DFT results

* BiAlO₃ in R3m: GGA-PBEsol me* 0.26 m_0
* K3PCl6 in Fm-3m: DFT-LDA me* 0.59 m_0
* GaAs (gallium arsenide), biaxially strained by -2% in the (001) plane: GGA-PBEsol me* 0.03 m_0 [experiment: unstrained GaAs (F-43m): electron mass 0.07 m_e (band edge)]
* Hf₃ZrS₅Se₃ in Cm: r2SCAN+D3(BJ)-ATM me* 0.59 m_0